Simulation summary

| Compound | Symmetry | Method | Formation energy from the elements [eV atom⁻¹] |
|---|---|---|---|
| TlAl3(BO3)4 | No. 155 | r²SCAN | -2.66 |
| TiCrAlC | P63mc | r²SCAN | -0.45 |